WC predicts that MgO in Fm-3m has a computed band-gap energy of 4.65 eV. In the lab, it shows a band gap of 7.77 eV.
DFT-HSE06 gives KVN2 in Fd-3m a computed band-gap energy of 1.30 eV.
DFT-PBEsol gives ordered CdSn0.5Ge0.5P2 in Ama2 a computed band-gap energy of 0.00 eV.
PBEsol+DMFT predicts that Hf4FeCu3 in P4/mmm has a computed band-gap energy of 0.00 eV.
GFN1-xTB (tight binding) gives Zr5Se8 in R-3m a computed band-gap energy of 0.00 eV.
AM05 gives LaZn2 in Imma (+1.5% biaxial strain in the (010) plane) a computed band-gap energy of 0.00 eV.
DFT-HSE06 gives CoTeCl in C2/m a computed band-gap energy of 1.63 eV.
HSE12s gives BeHgSi2As4 in I-4 a computed band-gap energy of 1.69 eV.